Simulation summary

Crystal  Symmetry  Case  Functional  Remark  Result
PtCu2Al  Fm-3m  -  DFT-PBEsol  doubtful: the cell is unstable against strain in DFT  C11 167.7 GPa; C12 193.5 GPa; C44 93.75 GPa
AgF2H  R-3m, rhombohedral  at the lattice parameters of NaHF2  DFT-PBEsol  -  C11 50.99 GPa; C12 115.5 GPa; C13 116.3 GPa; C33 124.3 GPa; C44 -25.56 GPa
CdCuSi  P6_3/mmc, hexagonal  -  PET-MAD-S 1.6 (machine-learned potential)  -  C11 145.8 GPa; C12 95.10 GPa; C13 63.00 GPa; C33 71.29 GPa; C44 -5.31 GPa
NiRuTiW  F-43m, cubic  -  PET-OMat-S (machine-learned potential)  doubtful: the cell is unstable against strain in DFT  C11 163.8 GPa; C12 240.4 GPa; C44 47.31 GPa